DFT results

Within DFT (r2SCAN), Pd_Si in fluorite-type cobalt disilicide (Fm-3m) (1 in 32) is found to have a length of lattice vector a of 5.330 Å, an average of the 4 shortest interatomic distances from the doping site of 2.385 Å and a volumetric strain based on volume per atom of 0.877 %.

The (11-20) surface plane of Sr₂RhZn (R3m) (4.3 Å film) was studied in HSE12s (remark: doubtful), where its work function equals 2.72 eV.

Within hybrid DFT (HSE06), a neutral Mg vacancy in Mg2Pd5Au5 (C2/m) (36-atom cell) is found to have a density of electronic states g(E) within roughly 0.4 eV on either side of the Fermi level of 0.256 states/eV per atom.

CrNi₇ (Fm-3m) was studied in DFT (r2SCAN), where its density of electronic states g(E) within roughly 0.4 eV on either side of the Fermi level equals 1.201 states/eV per atom, its spin polarization ratio near the Fermi energy equals -27.52 % and its maximum local spin moment equals 2.713 μB.

Within BLYP, Ni₄AgAl₅ (P4/mmm) is found to have a density of electronic states g(E) within roughly 0.4 eV on either side of the Fermi level of 0.348 states/eV per atom.

Within TM, In_Pd in Zr₂Pd₂Cu₂GaAl (P-4m2) (12.5% In) is found to have a density of electronic states g(E) within roughly 0.4 eV on either side of the Fermi level of 0.318 states/eV per atom.

The (101) surface plane of Co₂Cu₂Al (I4/mmm) (8.2 Å film) was studied in hybrid DFT (HSE06) (remark: doubtful: the cells may be in different spin or electronic states, so their differences needn't come from the stated change), where its density of electronic states g(E) within roughly 0.2 eV on either side of the Fermi level equals 0.260 states/eV per atom, its spin polarization ratio near the Fermi energy equals -4.27 % and its maximum local spin moment equals 1.932 μB.

Within DFT-PBEsol, Sr5Pd2Ag (Fmmm) (remark: doubtful: it relaxed to a cell whose proportions differ from the given one's by over 8%) is found to have a density of electronic states g(E) within roughly 0.4 eV on either side of the Fermi level of 0.608 states/eV per atom.

Pt_Fe in Co₂FeSi (Fm-3m) (25% Pt) was studied in PBEsol+SOC, where its density of electronic states g(E) within roughly 0.4 eV on either side of the Fermi level equals 0.894 states/eV per atom, its total spin moment m_s of the cell equals 17.57 μB, its maximum local spin moment equals 2.738 μB and its maximum absolute local orbital moment equals 0.049 μB.

Sn substituting for Pd in SrZrPdTe3 (P21/m) (1 in 4) was studied in hybrid DFT (HSE06) (remark: doubtful: it includes the strain energy of another functional's geometry), where its energy of substitution equals 2.23 eV.

Within DFT-PBEsol, the (100) surface plane of Ti₄Nb₄Zn (I4/mmm) (4.7 Å film) is found to have a work function of 3.70 eV.

Neutral V_Rb in RbK₄CuO₂Se (P4/mmm) (36-atom cell) was studied in LDA+U, where its total spin moment m_s of the cell equals 1 μB and its maximum local spin moment equals 0.096 μB.

Pd₂NiSn₄ (R-3m) was studied in TM (remark: doubtful: it includes the strain energy of another functional's geometry), where its ΔH_f equals -0.42 eV atom⁻¹.

Ti_Sc in ScPtGa (Pnma) (1 in 8) was studied in MACE-MPA-0 (machine-learned potential), where its energy of substitution equals 0.94 eV.

Within DFT (r2SCAN), P_Se in BeAg₂GeSe₄ (I-4) (1 in 16) (remark: doubtful: a missing or small moment may come from starting with too little spin, or none) is found to have an energy of substitution of 1.41 eV.

The (001) surface plane of vanadium tetraphosphide (C2/m) (19.5 Å film) was studied in DFT-PBEsol, where its calculated E_gap equals 0.00 eV.

Within vdW-DF-cx, the (11-20) surface plane of RbFeO₆I (P312) (10.1 Å film) is found to have a magnetization M of 0.33 μ_B/atom.

Sc₂Se₂Te (Immm) was studied in SG4, where its bulk modulus K equals 45 GPa.

Within hybrid DFT (HSE06), neutral V_Ge in W₂GeSi₃ (P2₁/m) (24-atom cell) is found to have a density of electronic states g(E) within roughly 0.4 eV on either side of the Fermi level of 0.292 states/eV per atom.

Within hybrid DFT (HSE06), the (100) surface of ScPt2Zn (I-4m2) (7.6 Å film) is found to have a work function of 4.19 eV.

Within DFT-PBEsol, neutral Zr_Si (next to 6 Sc and 3 Zr) in ScZrSi (P-62m) (27-atom cell) is found to have a density of electronic states g(E) within roughly 0.4 eV on either side of the Fermi level of 0.946 states/eV per atom.

The (10-10) surface plane of CoIn₆Bi₂ (P-62m) (13.8 Å film) was studied in DFT (r2SCAN), where its surface energy per unit area equals 0.32 J/m².

Within DFT (r2SCAN), neutral In_Rh in RhIn₆ (P4/mmm) (28-atom cell, Rh-rich) is found to have an E_form of 1.87 eV.

The (110) surface plane of Cd₂SSe (I-42d) (4.2 Å film) was studied in HISS, where its CBM depth below vacuum equals 3.47 eV.

Neutral V_F (site 1 of 2) in post-perovskite sodium zinc fluoride (30-atom cell) was studied in PBEsol+D3(BJ) (remark: doubtful), where its total spin moment m_s of the cell equals 0.928 μB.

Within DFT (LDA), ScAgZn2 (Fm-3m) is found to have a calculated E_gap of 0.00 eV.

Within r2SCAN+rVV10, GeBrAt (P3m1) is found to have a length of lattice vector a of 4.175 Å and a unit-cell parameter c of 6.614 Å.

The (010) surface of La5NiTe2 (Pbam) (6.3 Å film) was studied in DFT (LDA), where its work function equals 3.13 eV.

YAgS₂ (P-42₁m) was studied in PET-OMat-S (machine-learned potential), where its ΔH_f equals -1.36 eV atom⁻¹.

Within MACE-MPA-0 (machine-learned potential), KLi₂LaI₆ (R3) is found to have a ΔH_f of -1.52 eV atom⁻¹.

Pt substituting for Si in FeSi2 (P4/mmm) (12.5% Pt) was studied in r2SCAN+SOC (remark: doubtful: the average over energy may be far from the value at the Fermi level itself, and can even change the other way), where its density of electronic states g(E) within roughly 0.4 eV on either side of the Fermi level equals 0.431 states/eV per atom.

Within SCAN+rVV10, the (001) surface of NiCuTe (P4/nmm) (17.3 Å film) (remark: doubtful: it includes the strain energy of another functional's geometry) is found to have a surface energy per unit area of 0.68 J/m².